| Compound | System | Functional | Remark | Result |
|---|---|---|---|---|
| Cl-terminated Si(100)-(2×1) (one Cl per dimer atom) | etch step (*Si)2(*SiCl)SiCl + HCl(g) → (*Si)(*SiCl)SiCl2 + *SiH (HCl breaking the Si-Si back bond; biaxially strained by -2%), cell area 1.14 nm² | rev-vdW-DF2//r2SCAN+rVV10 | r2SCAN+rVV10 missed its lab check on barriers; a higher saddle may lie on the way; a lower path may exist | energy barrier from the adsorbed reactants to the transition state 1.67 eV; transition-state energy relative to the separated reactants 1.52 eV; ΔE‡_rev 1.25 eV; effective activation energy Ea,eff (greatest rise from any state to any later state) 1.67 eV |
| (101) surface of α-cristobalite SiO2 with 4.9 Q³ silanols per nm² | reaction O-SiH2(NHtBu)* + H → O-SiH(NHtBu)* + H2 (hydrogen abstraction by a radical; following O-H* + SiH2(NHtBu)2 → O-SiH2(NHtBu)* + tBuNH2; the grafted Si is bonded to one O of the surface), cell area 1.63 nm² | r2SCAN+rVV10 | not checked against measurements; no saddle was found | activation barrier (from the start of the path) 0.00 eV; overall energy barrier including desorption (largest rise from any state to a subsequent one) 0.06 eV |